Simulation summary

- elemental silicon-I, complex of substitutional Au and substitutional Se (Au_Si–Se_Si), charge +1, spin 1, about C3v symmetry, nucleus: Si with 4 Si at 2.35 to 2.36 Å, 7.71 Å from the atom with the most spin, mean of 6 alike: hybrid DFT (HSE06) (remark: the ground state is unsure; the isotropic part lacks core polarization) ²⁹Si principal hyperfine coupling constant (smallest in magnitude) -2.45 MHz, ²⁹Si hyperfine parameter A2 (principal values ordered by magnitude) -2.58 MHz, largest-magnitude principal value of the ²⁹Si hyperfine tensor -5.63 MHz
- a-In–Ga–Zn–O with cation ratio In:Ga:Zn = 3:1:1, O atom (bonded to 2 In and 1 Ga at 1.94 to 2.12 Å), melt-quench model no. 7, without defects: r2SCAN with semicore states (remark: such values missed their lab check; a learned potential made the glass) NQCC C_Q for ¹⁷O 3.96 MHz
- yttrium and vanadium co-doped tetragonal-phase ZrO₂ (P42/nmc), at 3.12% and 3.12% of cation sites, respectively, no applied stress, one SQS realization with cell contents Zr₃₀YVO₆₄: DFT (r2SCAN) (remark: the same calculation in r2SCAN+rVV10 missed its lab check) ΔE relative to the polar Pca2_1 phase -1.4 meV per formula unit
- bare (010) β-Ga₂O₃, surface Ga atom (bonded to 3 O, and to C of the adsorbate; 0.1 Å above the adsorbate-free surface's top heavy atom) beside reacted GaEt3 (split into C4H10Ga (on O) and C2H5 (on Ga)), θ = 0.73 nm⁻²: r2SCAN+rVV10 (remark: the surface is metastable, as it has a lower form; other products may be lower) distance from Ga to its nearest bonded O neighbour 1.87 Å, longest Ga-O bond distance 1.90 Å, substrate–adsorbate bond distance d(Ga–C) 1.96 Å
- BiSbTe₃ [P2/m, no. 10], Ru in an interstitial position (Ruᵢ), alloy with ordered site occupancies: hybrid DFT (HSE06) (remark: a lower state may be missing; this method missed its lab check) highest stable charge state 2 e
- gas-phase ligand exchange Mo((CH3)3CN)2(N(CH3)2)2 + SiH2Cl2 → MoH((CH3)3CN)2(N(CH3)2) + SiHCl2N(CH3)2: transition-state theory with Eckart tunneling on ωB97M-V//ωB97X-D3(BJ) (remark: not checked against measurements; overstated, as the saddle lies below the reactants) decadic logarithm of the reaction rate constant in cm³ per molecule per second at 100 °C in the high-pressure limit -17.5, decadic logarithm of the reaction rate constant in cm³ per molecule per second at 200 °C in the high-pressure limit -17.5, decadic logarithm of the reaction rate constant in cm³ per molecule per second at 300 °C in the high-pressure limit -17.4, decadic logarithm of the reaction rate constant in cm³ per molecule per second at 400 °C in the high-pressure limit -17.4
- Ba-doped monoclinic Hf₀.₇₅Zr₀.₂₅O₂ (P21/c) with Ba on 6.25% of cation sites and charge-compensating vacancies on 3.12% of O sites, no applied stress, one SQS realization with cell contents Hf₂₃Zr₇Ba₂O₆₂: DFT (LDA) (remark: not checked against measurements) average high-frequency dielectric constant ε∞ 5.03
- m-hafnium dioxide, complex of Lu replacing Hf and W replacing Hf (Lu_Hf–W_Hf), -1 charge state, S = 1, near-C1 symmetry: hybrid DFT (HSE06) net unpaired spin on all hafnium atoms combined 0.06 electrons, net unpaired spin on all lutetium atoms combined 0.00 electrons, net unpaired spin on all oxygen atoms combined 0.43 electrons, net unpaired spin on all tungsten atoms combined 1.51 electrons
- gaseous RhCp(NMe3), name: (cyclopentadienyl)(trimethylamine)rhodium: G0W0@ωB97X-D3(BJ)//ωB97X-D3(BJ) (remark: not checked against measurements) BE of occupied level 13 (levels counted from the highest, degeneracies grouped) 12.4 eV, BE of occupied level 14 (levels counted from the highest, degeneracies grouped) 12.8 eV, BE of occupied level 15 (levels counted from the highest, degeneracies grouped) 13.1 eV, BE of occupied level 16 (levels counted from the highest, degeneracies grouped) 13.5 eV, BE of occupied level 17 (levels counted from the highest, degeneracies grouped) 13.9 eV, BE of occupied level 18 (levels counted from the highest, degeneracies grouped) 14.7 eV
- the gas-phase ligand exchange NbI5 + Al(C2H5)3 → Nb(C2H5)I4 + Al(C2H5)2I: CCSD(T)//ωB97X-D3(BJ) (remark: not checked against measurements) ΔHr(T = 298 K) -56.2 kJ/mol
- IrAl [Pm-3m], free-standing 5.08 nm thick (110) film, 24 atomic layers: DFT (r2SCAN) (remark: not checked against measurements) energy per atom relative to the bulk crystal at 0 K 0.065 eV/atom, effective surface energy γ_eff at 0 K (excess energy per nominal area) 1.97 J m⁻²
- Y at the Σ13 (320)[001] symmetric tilt grain boundary in fcc Cu, one impurity atom per 0.69 nm²: DFT (r2SCAN) (remark: not checked against measurements) solute energy at the most stable free-surface site on either side of the fracture, relative to substitutional solution in bulk Cu (negative = segregates) -2.23 eV
- Al₃Zr (zirconium trialuminide) [I4/mmm, no. 139], complex of C in an interstitial position and an Al-site vacancy (Cᵢ–V_Al), vacancy on the 4e Al site, in a hole beside the vacant site, D023 structure: DFT (r2SCAN) defect relaxation volume (200-site supercell) 5.9 Å³, shortest defect–Al distance 2.02 Å, C–vacancy-centre distance 2.03 Å, net atomic charge of the C defect atom from Bader analysis -2.75 e
- α-SnO [P4/nmm], K on Sn's site next to interstitial H, charge 0, C1 but nearly Cs symmetry, local vibrational mode: the highest of 3, mainly a stretch of O-H: DFT (r2SCAN) (remark: the structure may be metastable in r2SCAN) change in harmonic wavenumber upon deuteration at the defect's H site -919.0 cm-1, ν(H)/ν(D) (harmonic, H → D at the defect) 1.372, harmonic wavenumber shift Δν for ¹⁸O-for-¹⁶O substitution at one oxygen atom 0.98 Å from the defect's hydrogen -11.5 cm-1
- Mo3Si [Pm-3n], Mn migration by the vacancy mechanism, on Mo's site, paired with a vacancy of Mo: RPBE on r2SCAN geometries (remark: the same calculation in r2SCAN missed its lab check; an upper bound) Ea for diffusion at constant cv 2.21 eV
- perovskite BaZrO3 with 1 Na for Ba and 1 F for O in 8 formula units, lowest arrangement found, stress-free, space group Amm2, pseudocubic axes a ≤ b ≤ c: DFT-PBEsol (remark: the same calculation in r2SCAN+rVV10 missed its lab check; the cell is polar, so this may be a frozen ferroelectric's response; its symmetry isn't settled) ω_soft (E ∥ a) 18 cm-1, frequency of the soft mode polarized along b 18 cm-1, soft TO mode frequency for E ∥ c 62 cm-1, Δε_soft/ε_ion along a 0.64, fractional soft-mode contribution to ε_ion along b 0.64, fraction of the c-axis ionic permittivity due to the soft mode 0.23
- bare Ru(0001), C atom (bonded to 3 H and C; one of 6 alike) of intact adsorbed 2,2,6,6-tetramethyl-3,5-heptanedione (enol), coverage 0.63 per nm²: r2SCAN ΔSCF on r2SCAN+rVV10 geometries (remark: not checked against measurements) core-level C 1s binding-energy shift (relative to C bonded to 3 H and C in gaseous Hthd, a mean over 6 such atoms, after adding the adsorbate-free surface's work function) -1.33 eV, initial-state part of the C 1s shift (relative to C bonded to 3 H and C in gaseous Hthd, a mean over 6 such atoms, after adding the adsorbate-free surface's work function) 1.10 eV, final-state (screening) part of the C 1s shift (relative to C bonded to 3 H and C in gaseous Hthd, a mean over 6 such atoms, after adding the adsorbate-free surface's work function) -2.43 eV
- wurtzite aluminium nitride [P6₃mc, no. 186], complex of Sc replacing Al and the N self-interstitial (Sc_Al–Nᵢ), charge +2, spin 1/2, about Cs symmetry, nucleus: Al with 4 N at 1.86 to 1.92 Å, 3.37 Å from the atom with the most spin, mean of 2 alike: DD-PBE0 on HSE06 geometries ²⁷Al quadrupolar coupling constant 4.33 MHz, local spin population from Voronoi analysis 0.001 electrons
- wurtzite AlN (0001) slab model (space group P63mc, 7 cation layers, no substrate), 2 × 2, OH⁻ and H⁺ adsorbed on the positive and negative faces respectively, 3 of each per cell, 1 Lu for Al per 33 Å² cell in the outermost cation layer on the positive side: r2SCAN on r2SCAN+rVV10 geometries (remark: not checked against measurements; includes a lasting rearrangement of the host; sensitive to the arrangement of H) vacuum-level offset of the doped film minus that of the undoped film (positively polarized surface relative to negatively polarized surface) -0.24 eV
- substitutional Hf on the Ta site in amorphous Cu₅₀Ta₅₀, sample mean, one value per site: DFT (r2SCAN) (remark: this method missed its lab check; a learned potential made the glass; only 1 site gave a value; sites were chosen for an easy hop of the host's atom) activation energy of the vacancy hop relative to that of Ta itself (difference in barriers minus vacancy binding) -1.22 eV
- inward diffusion of H at the Si/Ti-terminated TiSi(210) surface, axes b < c < a, 1.0 H atoms/nm², from its most stable site up to 2.15 Å deep to that 2.15 to 4.3 Å deep, no tunneling: BEEF-vdW + harmonic transition-state theory on rescaled rev-vdW-DF2 geometries and vibrations (remark: not checked against measurements) decimal logarithm of the rate constant k in reciprocal seconds at 200 °C 3.6, decimal logarithm of the rate constant k in reciprocal seconds at 300 °C 5.3, decimal logarithm of the rate constant k in reciprocal seconds at 400 °C 6.5
- layered hexagonal ZnO doped with 16.7 cat% Co, held flat, no applied stress, one SQS realization with cell contents Zn₄₀Co₈O₄₈: HSE06 on r2SCAN+rVV10 geometries (remark: this method missed its lab check; a structure has almost no gap, so the k-mesh may be too coarse) computed bandgap (counting any defect levels) 2.07 eV
- quartz (silicon dioxide) [P3₂21, no. 154], Re replacing Si (Re_Si), defect charge +2, electron spin 1/2, point symmetry ~C2: PBEsol on HSE06 geometries net unpaired spin on all oxygen atoms combined 0.37 electrons, net unpaired spin on all rhenium atoms combined 0.61 electrons, net unpaired spin on all silicon atoms combined 0.02 electrons
- vapor-phase conversion of Sn(CH₃)₄ to Sn(CH₃C(O)O)(CH₃)₃ by protonolysis with CH₃C(O)OH (byproduct CH₄): r2SCAN-D4//ωB97X-D3(BJ) ΔHr(T = 298 K) -99.0 kJ/mol